Calculations on Y7ScO12 (space group C2/c) with r²SCAN0 yield a calculated band gap of 6.61 eV.
With r²SCAN+U, we obtain for tetragonal Cu5MgO8 (space group I-4m2) a free path beyond which half of the heat is carried at 300 K by the Boltzmann equation in r2SCAN+U of 95.9 nm, a share of the heat-carrying phonons' scattering that is by four-phonon collisions at 300 K by the Boltzmann equation in r2SCAN+U of 7.5 % and a rise in the lattice thermal conductivity in r2SCAN+U at 300 K with one isotope of each element of 1.02 %.